Computed values

Task: estimate the DFT-LDA result for the (001) surface of GdN [Fm-3m] (7.3 Å film).
Answer: average nearest-neighbor distance ⟨dNN⟩ 2.357 Å, slab thickness between the outermost nuclei 4.777 Å and shortest interatomic distance 2.326 Å